Simulation summary

1. amorphous multicomponent oxide with In, Ga and Zn cations in a mole ratio of 1:1:2, Zn atom (bonded to 4 O; 3.94 Å from the defect) at an O vacancy holding one H (charge +1; as H on metal; the missing O was bonded to 1 Ga and 2 Zn; nearest metals Ga at 1.9 Å, Zn at 1.9 Å, Zn at 2.5 Å, Ga at 3.3 Å and Zn at 3.4 Å): r²SCAN (remark: not checked against measurements; a learned potential made the glass; without the cell's charged background, about 0.2 eV higher per unit of positive charge; with the core hole its sign may differ) Zn 1s XPS binding energy shift (initial-state approximation) referenced to the mean of all Zn sites in the defect-free film -0.09 eV, initial-state contribution to the Zn 1s binding energy shift, referenced to the same atom with no defect present -0.03 eV
2. HfC (space group Fm-3m), Mn on Hf's site, rich limits set by the pure elements or spontaneous vacancies, ignoring other compounds: optB86b-vdW on r²SCAN geometries (remark: not checked against measurements) Mn impurity formation energy in the Hf-rich limit, referenced to bulk Mn 3.07 eV, Mn impurity formation energy in the C-rich limit, referenced to bulk Mn 1.65 eV
3. clean NiSi(010) slab (Miller indices referred to the Pnma cell with b shortest), surface Si atom (bonded to 4 Ni and Si, and to O of the adsorbate; 0.1 Å above the adsorbate-free surface's top heavy atom; one of 3 alike) beside intact adsorbed Ti(OMe)4, coverage 0.89 × 10¹⁴ cm⁻²: PBEsol ΔSCF on r²SCAN+rVV10 geometries (remark: its lab check passed, but had no case like this; the thin slab distorts; the surface is metastable, as it has a lower form; partly dissociated, with a bond stretched by over 18%) Si 2p3/2 core-level binding energy (CLBE, Fermi-level reference, aligned to one measured peak) 100.16 eV, Si 2p3/2 relative binding energy (substrate line set to zero) 0.39 eV
4. an extra Pd atom in amorphous Si3N4, charge +1, Fermi level at mid-gap, mean over cells' lowest sites: HSE06 on r²SCAN geometries (remark: not checked against measurements; a learned potential made the glass; the guest binds to a flaw of the glass in some cells) incorporation energy relative to an isolated Pd atom -1.40 eV